[DFT (PBEsol)] LaTi2Zn9 (R-3m): bulk modulus B_0 = 100 GPa
[DFT (PBEsol)] HgCd₂SSe₂ (I4̄m2): bulk modulus B_0 = 55 GPa
[r2SCAN meta-GGA] NiPdFe₂ (I4/mmm): bulk modulus B_0 = 184 GPa
[DFT (PBEsol)] PdNaKS₂ (Cmc2₁): bulk modulus B_0 = 39 GPa
[DFT (PBEsol)] Ag₂PtY (I4/mmm): bulk modulus B_0 = 122 GPa
[DFT (PBEsol)] Al₂InTlPo₄ (I422): bulk modulus B_0 = 27 GPa
[HSE06 hybrid DFT] Ga₃InP₃As (Pm): bulk modulus B_0 = 74 GPa
[r2SCAN meta-GGA] NbMnCdZnO₆ (P1): bulk modulus B_0 = 149 GPa